| formula | system | functional | remark | result |
|---|---|---|---|---|
| ferroelectric orthorhombic HfO2 | migration of the beryllium interstitial, path: the lowest for long-range travel along one line, charge +2 | r2SCAN | not checked against measurements | migration barrier at a hydrostatic volumetric strain of -1.5% 0.866 eV; migration barrier at a hydrostatic volumetric strain of +1.5% 0.879 eV; diffusion barrier at -2% equibiaxial strain in the (001) plane 0.832 eV; diffusion barrier at +2% equibiaxial strain in the (001) plane 0.884 eV; migration energy at -1% strain under uniaxial stress along [100] 0.855 eV; migration energy at +1% strain under uniaxial stress along [100] 0.888 eV |
| zinc blende GaAs | migration of the tin interstitial, path: the lowest for long-range travel, charge +2 | r2SCAN | a rival form or path lies close; this method missed its lab check | migration barrier at a hydrostatic volumetric strain of -1.5% 1.239 eV; migration barrier at a hydrostatic volumetric strain of +1.5% 1.250 eV; minimum hopping barrier among orientations at ε_biaxial = -2% in the (001) plane 1.131 eV; minimum hopping barrier among orientations at ε_biaxial = +2% in the (001) plane 1.187 eV; lowest migration barrier over all orientations with uniaxial stress along [110] giving -1% strain 1.209 eV; lowest migration barrier over all orientations with uniaxial stress along [110] giving +1% strain 1.226 eV |